Simulation summary

r2SCAN+rVV10 run on I41/amd YSi2(101) on P63mc AlN(10-10) (remark: this method failed a lab check: work of separation) finished: work of separation = 1.93 J/m2
r2SCAN+rVV10 run on Fm-3m NbN(100) on I41/amd WB(001) finished: work of separation = 3.95 J/m2, shortest film–substrate distance = 2.44 Å, interfacial contact potential = -1.37 eV
r2SCAN+rVV10 run on tetragonal W5Si3(101) on a cubic K2Se(111) substrate (remark: this method failed a lab check: work of separation) finished: work of separation = 0.712 J/m2
r2SCAN+rVV10 run on cubic GaAs(110) on a rhombohedral BaTiO3(11-20) substrate finished: work of separation = 1.15 J/m2, shortest film–substrate distance = 1.97 Å, interface dipole Δ = 1.70 eV
r2SCAN+rVV10 run on Pt(001)/CaZrO3(001) stack (remark: this method failed a lab check: a work of adhesion's change between two substrates) finished: work of separation = 1.58 J/m2, Wad (capped at 2γ_metal) = 1.58 J/m2, wetting angle = 112 degrees
r2SCAN+rVV10 run on trigonal V6C5(0001) on a trigonal HfTe2(0001) substrate finished: work of separation = 0.700 J/m2, shortest film–substrate distance = 2.08 Å, interfacial contact potential = 0.529 eV
r2SCAN+rVV10 run on Rh(001)/LaScO3(100) stack (remark: this method failed a lab check: a work of adhesion's change between two substrates) finished: work of separation = 1.94 J/m2, Wad (capped at 2γ_metal) = 1.94 J/m2, wetting angle = 112 degrees
r2SCAN+rVV10 run on cubic BP(110) on a cubic PbSe(100) substrate finished: work of separation = 0.675 J/m2, shortest film–substrate distance = 2.08 Å, interface dipole Δ = 1.19 eV
r2SCAN+rVV10 run on cubic Cu(100) on a cubic Th(100) substrate finished: work of separation = 2.96 J/m2, shortest film–substrate distance = 3.00 Å, interfacial contact potential = 1.06 eV
r2SCAN+rVV10 run on cubic SrTiO3(100) on a tetragonal Ag2ZnSnS4(001) substrate finished: work of separation = 0.835 J/m2, shortest film–substrate distance = 2.50 Å, interface dipole Δ = 0.0295 eV
r2SCAN+rVV10 run on hexagonal Co(0001) on a cubic GaP(111)A substrate, lattice match 2 (remark: this method failed a lab check: work of separation) finished: work of separation = 2.29 J/m2
r2SCAN+rVV10 run on orthorhombic GdScO3(100) on a tetragonal BaSrTi2O6(100) [perovskite (110)] substrate finished: work of separation = 2.83 J/m2, shortest film–substrate distance = 1.98 Å, interface dipole Δ = -0.109 eV